DFT results

Task: estimate the r2SCAN+rVV10 result for Si1 Ta4 Te4 [#55].
Answer: normalized first moment of the occupied Te 5p projected density of states about EF -2.86 eV

Task: estimate the r2SCAN result for Cr1 Cu1 In1 S4 [#74].
Answer: normalized first moment of the occupied Cr 3d projected density of states about EF -2.11 eV, 3p-projected electron count per S site in the occupied bands 4.7 and normalized first moment of the occupied S 3p projected density of states about EF -2.88 eV